Calculated properties

Q: What does RPBE give for interstitial C at the asymmetric 35.4° grain boundary (1 -4 1)/(-11 -4 5) (Σ27) in bcc Mo (site ranked 14 of 67 from the most stable by a learned potential, 0.79 solute atoms per nm²) (remark: not checked against measurements)?
A: The segregation energy, E_seg = E(segregated) − E(most stable site in bulk Mo) is -1.35 eV.